{"compound": "Al1 In1 N2", "space_group": "P3m1, trigonal", "method": "DFT-LDA", "volume [Å³ per atom]": 12.6}
{"compound": "I6 Pb1 Ti1", "space_group": "R3, rhombohedral", "method": "vdW-DF2", "volume [Å³ per atom]": 41.5}